Simulation summary

| Compound | Case | Theory | Remark | Result |
|---|---|---|---|---|
| isolated neutral S–Cs diatomic system | CM-frame energies, classical scattering off the repulsive wall of the lowest electronic state found | scalar-relativistic Hartree-Fock | not checked against measurements | σ_m at 100 eV 4.91 Å²; σ_m at 300 eV 2.87 Å²; σ_m at 1000 eV 1.39 Å²; σ_m at 3000 eV 0.661 Å² |
| rutile-phase TiO2 containing 1 La and 1 Ta in place of Ti atoms per 8 formula units | lowest-energy configuration found, zero stress, space group P1 | PBEsol | not checked against measurements; the rutile cell is partly reconstructed | lowest non-acoustic phonon frequency at the gamma point (24-atom cell, LO-TO splitting omitted) 61 cm^-1; highest Γ-point optical phonon frequency (24-atom cell, without LO-TO splitting) 875 cm^-1 |
| gaseous CF2=CH⁻ | singlet, anion of: 2,2-difluorovinyl radical | ωB97X-D3(BJ) | - | C–C distance 1.304 Å; r(C–H) 1.099 Å; C-F bond length (min.) 1.378 Å; maximum bond length d_max(C–F) 1.407 Å |
| polar orthorhombic ZrO2 (space group 29) with cation-site Gd at 6.25% and compensating O vacancies on 1.56% of the O sublattice | (001)-oriented film at -1% epitaxial strain, biaxial, one Zr30Gd2O63 special quasirandom structure, uniform switching through the t-phase | r²SCAN | the same calculation in r2SCAN+rVV10 missed its lab check; real films switch at far lower fields | intrinsic E_c from the steepest slope of the path (forward) 6.1 MV/cm; E_c,int from the path's maximum slope, backward direction 4.7 MV/cm |